Relaxed structures from a DFT study of Sc on Si's site next to interstitial C in SiC (P63mc); 4H polytype, on the quasi-cubic site of Si

They can include metastable forms, forms that only their symmetry keeps from distorting, and reference structures, such as a clean host or a free molecule. Many lattices were held, and may come from another functional. Learned potentials proposed many of the starting structures, and made any amorphous part.

A supercell with the defect (81 C, 1 Sc and 79 Si atoms, charge -2, net moment 1 μB), relaxed in HSE06:
161
Lattice="-6.1558 10.6622 0 7.6948 -2.6655 -10.0772 -12.3116 -5.3311 0" pbc="T T T"
Si 1.639 2.658 -10.073
Si -4.874 2.601 -10.037
Si -1.283 2.614 -10.029
C -6.156 -5.322 -8.188
C -3.088 -5.328 -8.192
C -7.686 -2.67 -8.185
C -4.613 -2.656 -8.192
C -1.538 -2.66 -8.192
C 1.54 -2.664 -8.192
C 4.617 -2.663 -8.192
C -9.23 -0.005 -8.182
C -6.166 -0.004 -8.188
C -3.074 0.009 -8.193
C 0.01 0.003 -8.182
C 3.08 -0.003 -8.192
C -10.784 2.663 -8.19
C -7.724 2.658 -8.184
C -4.651 2.653 -8.167
C -1.504 2.658 -8.159
C 1.564 2.658 -8.176
C -6.163 5.331 -8.202
C 0.008 5.33 -8.19
C -3.075 5.326 -8.013
Si -4.622 -6.222 -7.564
Si 0.003 -3.56 -7.57
Si -6.148 -3.549 -7.553
Si -3.077 -3.549 -7.562
Si -7.697 -0.895 -7.552
Si -4.616 -0.878 -7.565
Si -1.536 -0.884 -7.563
Si 1.541 -0.897 -7.558
Si 4.614 -0.894 -7.566
Si -9.25 1.773 -7.55
Si -3.078 1.788 -7.578
Si 3.089 1.767 -7.551
Si -7.697 4.443 -7.572
Si -4.618 4.448 -7.554
Si 1.54 4.439 -7.557
Si -0.009 7.103 -7.56
Si -6.18 1.771 -7.542
Si 0.021 1.769 -7.533
Si -1.539 4.449 -7.547
Si -3.079 7.097 -7.539
C -7.706 -6.221 -5.679
C -9.234 -3.562 -5.661
C -3.082 -3.55 -5.67
C -6.151 -3.55 -5.664
C -10.769 -0.892 -5.657
C -7.698 -0.894 -5.659
C -4.619 -0.871 -5.679
C -1.542 -0.888 -5.668
C 1.533 -0.891 -5.661
C -12.317 1.777 -5.658
C -9.244 1.775 -5.654
C -6.172 1.777 -5.659
C -3.078 1.792 -5.678
C -10.778 4.438 -5.678
C -7.694 4.44 -5.684
C -6.153 7.104 -5.672
C 0.009 1.77 -5.645
C -4.636 4.434 -5.649
C -1.517 4.436 -5.642
C -3.08 7.127 -5.641
Si -6.165 -5.339 -5.057
Si -3.078 0.017 -5.052
Si -9.23 5.324 -5.06
Si -3.078 5.329 -5.06
Si -10.767 -2.668 -5.031
Si -7.696 -2.675 -5.036
Si -1.535 -2.673 -5.045
Si -4.614 -2.64 -5.035
Si -12.307 0 -5.031
Si -9.233 -0.001 -5.031
Si -6.16 0.009 -5.042
Si -0.003 -0.006 -5.032
Si 3.074 -0.006 -5.036
Si -13.855 2.672 -5.033
Si -10.779 2.671 -5.032
Si -7.701 2.673 -5.037
Si -4.624 2.668 -5.04
Si -1.533 2.67 -5.036
Si -6.159 5.327 -5.037
Si -4.619 7.997 -5.033
C -9.243 -5.335 -3.152
C -7.712 -2.68 -3.163
C -4.616 -2.595 -3.163
C -6.163 0.023 -3.173
C -3.073 0.027 -3.178
C -7.696 2.676 -3.153
C -4.615 2.666 -3.151
C -12.324 5.311 -3.202
C -9.227 5.316 -3.203
C -6.154 5.333 -3.152
C -3.073 5.33 -3.159
C -7.681 7.982 -3.167
C -10.777 -2.665 -3.145
C -12.303 0.008 -3.143
C -9.232 0.002 -3.142
C -0.009 -0.006 -3.145
C -13.852 2.666 -3.145
C -10.772 2.67 -3.14
C -1.535 2.672 -3.149
C -4.619 7.994 -3.146
Si -10.775 6.289 -2.569
Si -7.686 -4.451 -2.506
Si -10.783 -4.446 -2.518
Si -12.312 -1.768 -2.518
Si -9.236 -1.779 -2.508
Si -6.202 -1.753 -2.523
Si -3.029 -1.749 -2.526
Si -13.85 0.89 -2.523
Si -10.767 0.9 -2.513
Si -7.691 0.903 -2.518
Si -4.616 0.885 -2.529
Si -1.543 0.899 -2.516
Si -15.393 3.555 -2.519
Si -12.315 3.569 -2.52
Si -9.23 3.577 -2.523
Si -6.152 3.56 -2.523
Si -3.077 3.557 -2.525
Si -7.706 6.214 -2.506
Si -4.61 6.215 -2.523
Si -6.157 8.877 -2.509
C -11.466 6.277 -0.839
C -10.078 6.287 -0.84
C -6.417 -1.608 -0.725
C -2.811 -1.596 -0.724
C -10.837 -4.432 -0.624
C -9.297 -1.765 -0.618
C -12.32 -1.745 -0.624
C -13.843 0.876 -0.625
C -10.769 0.918 -0.62
C -7.718 0.941 -0.622
C -4.616 0.886 -0.629
C -1.521 0.959 -0.622
C -15.389 3.549 -0.621
C -12.348 3.519 -0.619
C -9.2 3.544 -0.619
C -6.134 3.551 -0.623
C -3.078 3.556 -0.626
C -14.034 6.214 -0.619
C -7.508 6.216 -0.615
C -4.548 6.217 -0.624
C -6.099 8.886 -0.617
Sc -10.767 8.123 -0.105
Si -10.806 -2.657 -0.005
Si -7.739 -2.654 -0.03
Si -13.842 -2.632 -0.002
Si -15.362 -0.01 -0.001
Si -12.298 0.02 -0.005
Si -9.239 0.012 -0.009
Si -6.204 0.037 -0.019
Si -3.032 0.044 -0.019
Si -0.029 0.001 -0.007
Si -13.866 2.641 -0.004
Si -16.906 2.657 0
Si -10.769 2.698 -0.003
Si -7.686 2.672 0.001
Si -4.611 2.654 -0.008
Si -15.489 5.325 0.001
Si -7.654 8.007 -0.024
